First-principles data

- Ti3NbGe8 in C222, #21, Ge(Ti)^0 defect (site 1 of 2), supercell size: 24 atoms: GGA-PBEsol mean density of states in a window of roughly ±0.4 eV centred on E_F 0.380 states/eV per atom
- SrPt3Ga4 in P4/mmm, #123: HISS mean density of states in a window of roughly ±0.4 eV centred on E_F 0.325 states/eV per atom, G_VRH 23.37 GPa, E_Hill 65.32 GPa, C11 152.9 GPa, C12 68.02 GPa, C13 94.05 GPa
- TaRhGe in Pnma: r²SCAN mean density of states in a window of roughly ±0.4 eV centred on E_F 0.338 states/eV per atom
- Cr3Ge in Pm-3n: optB88-vdW mean density of states in a window of roughly ±0.4 eV centred on E_F 0.757 states/eV per atom
- Cr4SbSe8 in R-3m, #166: r²SCAN mean density of states in a window of roughly ±0.4 eV centred on E_F 0.348 states/eV per atom, spin polarization near the Fermi level 76.38 %, maximum site-projected spin moment 3.262 Bohr magnetons
- Co2Pt3NiAu2 in P-1, #2: HSE mean density of states in a window of roughly ±0.4 eV centred on E_F 0.306 states/eV per atom, spin polarization near the Fermi level -19.55 %, maximum site-projected spin moment 2.287 Bohr magnetons
- Y2Pd2Si in C2/m, #12: HSE mean density of states in a window of roughly ±0.4 eV centred on E_F 0.464 states/eV per atom
- ordered PtSSe0.5Te0.5 in Cm, #8, Se(Te)^0 defect (site 2 of 2), supercell size: 36 atoms: N12 mean density of states in a window of roughly ±0.4 eV centred on E_F 0.211 states/eV per atom